{"formula": "Be1 O4 Sc1 Y1", "sg": "Pnma, no. 62", "xc": "HSE06 hybrid DFT", "theoretical smallest direct band-gap energy E_g,dir [eV]": 6.19}
{"formula": "LuTeF7", "sg": "P4212", "xc": "r2SCAN+D4", "formation enthalpy [eV per atom]": -3.15}
{"formula": "H1 Hf3 In1", "sg": "Pm-3m, no. 221", "xc": "DFT (PBE)", "magnetic moment [Bohr magnetons per atom]": 0.00}
{"formula": "Cd1 O6 Pb1 Te1", "sg": "P42nm, no. 102", "xc": "r2SCAN+rVV10", "shear modulus μ [GPa]": 45, "Young's modulus of elasticity [GPa]": 123}
{"formula": "Ir2 La1 Sn1 Y1", "sg": "P42/mnm, no. 136", "case": "ISPIN = 1", "xc": "r2SCAN meta-GGA", "average volume per atom [A^3/atom]": 22.6}
{"formula": "Hf1 Hg1 N2", "sg": "R-3m, no. 166", "xc": "r2SCAN+rVV10", "magnetic moment [Bohr magnetons per atom]": 0.00}
{"formula": "MnSiN2 (manganese silicon nitride)", "sg": "I-42d, no. 122", "xc": "r2SCAN meta-GGA", "maximum altermagnetic splitting ΔE_max [eV]": 0.30, "average altermagnetic (AM) splitting of opposite-spin bands [eV]": 0.054, "energy by which the lowest altermagnetic ordering is favored over its best non-AM competitor [meV per magnetic atom]": 170.7}
{"formula": "CoF3 (cobalt trifluoride)", "sg": "C2/c, no. 15", "xc": "r2SCANh", "maximum on-site magnetic moment [Bohr magnetons]": 3.12, "magnetization [T]": 0.00, "energy of the lowest non-ferromagnetic order relative to the ferromagnetic state [meV per magnetic atom]": -132, "lab value": "CoF3 (R-3c): ordered moment 4.4 μB (for Co, 4.2 K)"}